First-principles data

We ran r2SCAN on EuNiAl9 (P63/mmc) and found that its Eu 5d PDOS at E_F (states/eV/Eu atom) is 0.40, its Eu 4f PDOS at E_F (states/eV/Eu atom) is 0.30, its Ni 3d PDOS at E_F (states/eV/Ni atom) is 0.24 and its Al 3p PDOS at E_F (states/eV/Al atom) is 0.19.

When Zr2Ni3CuIn2 (P3m1) is calculated with r2SCAN, the Zr 4d PDOS at E_F (states/eV/Zr atom) is 0.72, the Ni 3d PDOS at E_F (states/eV/Ni atom) is 0.46, the Cu 3d PDOS at E_F (states/eV/Cu atom) is 0.11, the In 5s PDOS at E_F (states/eV/In atom) is 0.015 and the In 5p PDOS at E_F (states/eV/In atom) is 0.42.

We ran r2SCAN on SrPtAs (I41md) and found that its Sr 4d PDOS at E_F (states/eV/Sr atom) is 0.19, its Pt 5d PDOS at E_F (states/eV/Pt atom) is 0.33, its As 4s PDOS at E_F (states/eV/As atom) is 0.021 and its As 4p PDOS at E_F (states/eV/As atom) is 0.46.

When Mg16TaAl12 (R3m) is calculated with r2SCAN, the Ta 5d PDOS at E_F (states/eV/Ta atom) is 1.56 and the Al 3p PDOS at E_F (states/eV/Al atom) is 0.32.

When La₅Pd₂O₁₂ (C2/m, No. 12) is calculated with r2SCAN, the La 5d PDOS at E_F (states/eV/La atom) is 0.038, the La 4f PDOS at E_F (states/eV/La atom) is 0.021, the Pd 4d PDOS at E_F (states/eV/Pd atom) is 0.89 and the O 2p PDOS at E_F (states/eV/O atom) is 0.41.

When La₃Pt₂Si₂N₃ (I4/mmm, No. 139) is calculated with r2SCAN, the La 5d PDOS at E_F (states/eV/La atom) is 0.52, the La 4f PDOS at E_F (states/eV/La atom) is 0.088, the Pt 5d PDOS at E_F (states/eV/Pt atom) is 0.44, the Si 3p PDOS at E_F (states/eV/Si atom) is 0.26 and the N 2p PDOS at E_F (states/eV/N atom) is 0.076.

We ran r2SCAN on Na₃CuTi₃S₈ (R3̄m, No. 166) and found that its Cu 3d PDOS at E_F (states/eV/Cu atom) is 0.65, its Ti 3d PDOS at E_F (states/eV/Ti atom) is 1.13 and its S 3p PDOS at E_F (states/eV/S atom) is 0.18.

We ran r2SCAN on Y₂NiPt (Pmc2₁, No. 26) and found that its Y 4d PDOS at E_F (states/eV/Y atom) is 0.80, its Ni 3d PDOS at E_F (states/eV/Ni atom) is 0.31 and its Pt 5d PDOS at E_F (states/eV/Pt atom) is 0.12.

When MgFePt6 (P4/mmm) is calculated with r2SCAN, the Fe 3d PDOS at E_F (states/eV/Fe atom) is 0.36 and the Pt 5d PDOS at E_F (states/eV/Pt atom) is 0.78.

We ran r2SCAN on Rh₃Zn₂Si₂ (R3̄m, No. 166) and found that its Rh 4d PDOS at E_F (states/eV/Rh atom) is 0.51, its Zn 3d PDOS at E_F (states/eV/Zn atom) is 0.018 and its Si 3p PDOS at E_F (states/eV/Si atom) is 0.33.

We ran r2SCAN on Ca₄Zn₃Ge (R3̄m, No. 166) and found that its Ca 3d PDOS at E_F (states/eV/Ca atom) is 0.62, its Zn 3d PDOS at E_F (states/eV/Zn atom) is 0.006, its Ge 4s PDOS at E_F (states/eV/Ge atom) is 0.021 and its Ge 4p PDOS at E_F (states/eV/Ge atom) is 0.54.

When Mg₃Rh₂Ga₂ (R3̄m, No. 166) is calculated with r2SCAN, the Rh 4d PDOS at E_F (states/eV/Rh atom) is 0.60, the Ga 4s PDOS at E_F (states/eV/Ga atom) is 0.064 and the Ga 4p PDOS at E_F (states/eV/Ga atom) is 0.60.